DFT results

Calculations on WVN2 (#156) with DFT (r2SCAN) yield a near-Fermi-level density of states (DOS, window half-width ≈ 0.2 eV) of 0.624 states/eV per atom.